Calculated properties

Within GGA-PBEsol, a neutral vacancy on the Fe sublattice (V$_{\mathrm{Fe}}$) (site 1 of 3) in Fe$_{4}$Ir$_{2}$GaGe (P$\bar{4}$m2, tetragonal) (simulation box of 32 atoms) is found to have an avg. 1NN radial relaxation around the defect (+ outward, − inward) of 0.012 Å and a largest atomic shift in the host crystal of 0.066 Å.
Within HSE06+D3(BJ), V$_{2}$Sn$_{3}$Se$_{10}$ (C2/m, monoclinic) is found to have a magnetic moment of 0.21 Bohr magnetons per atom.